Task: estimate the DFT-r2SCAN result for Ir_{Al} in zinc-blende aluminum phosphide (remark: the spin is unsure).
Answer: number of unpaired spins in charge state +2 0.0, number of unpaired spins in charge state +1 1 and Ir site-projected magnetic moment inside the PAW augmentation sphere, defect charge +1 0.38 Bohr magnetons

Q: What does DFT-r2SCAN give for Pt_{i} in tetragonal magnesium fluoride (remark: the spin is unsure; a lower state may be missing)?
A: The number of unpaired spins in charge state +4 is 0.0, the number of unpaired spins in charge state +3 is 1, the number of unpaired spins in charge state +2 is 0.0, the number of unpaired spins in charge state +1 is 1, the number of unpaired spins in charge state 0 is 0.0 and the number of unpaired spins in charge state -2 is 0.0.

Task: estimate the r²SCAN+rVV10 result for Si_{i} in MgZnSe2 (P-4m2, No. 115) (ordered alloy) (remark: the spin is unsure; a lower state may be missing; the guest may have taken a host atom's site).
Answer: number of unpaired spins in charge state +4 0.0

Task: estimate the r²SCAN+rVV10 result for Nb on Zn's site in ZnTe (F-43m) (remark: the spin is unsure).
Answer: number of unpaired spins in charge state +1 2, number of unpaired spins in charge state 0 3, number of unpaired spins in charge state -1 4, Nb site-projected magnetic moment inside the PAW augmentation sphere, defect charge +1 1.45 Bohr magnetons, Nb site-projected magnetic moment inside the PAW augmentation sphere, defect charge 0 1.86 Bohr magnetons and Nb site-projected magnetic moment inside the PAW augmentation sphere, defect charge -1 2.16 Bohr magnetons

Q: What does DFT-r2SCAN give for Ba_{Zn} in zinc-blende ZnS (F-43m, No. 216)?
A: The number of unpaired spins in charge state +2 is 0.0, the number of unpaired spins in charge state +1 is 1, the number of unpaired spins in charge state 0 is 0.0 and the Ba site-projected magnetic moment inside the PAW augmentation sphere, defect charge +1 is 0.03 Bohr magnetons.

Task: estimate the DFT-r2SCAN result for W_{In} in InAl3As4 (P-43m, No. 215) (ordered alloy) (remark: the spin is unsure).
Answer: number of unpaired spins in charge state +1 2 and W site-projected magnetic moment inside the PAW augmentation sphere, defect charge +1 1.65 Bohr magnetons